Calculations on H2O adsorbed on a full inhibitor layer of (dimethylamino)trimethylsilane (bound by SiMe3(NMe2) → SiC5H14N* + ½ H2; 2.0 per nm²) on clean Mo(110) (simulation cell cross-section 1.54 nm²) with r2SCAN+rVV10 (remark: includes a rearrangement of the surface) yield a minimum interatomic distance between O of the adsorbed molecule and Mo of the substrate surface of 2.45 Å, an adsorption-induced elongation of the molecule's longest-stretched O-H bond of 3 % and a net Bader charge on the adsorbed molecule of -0.11 e.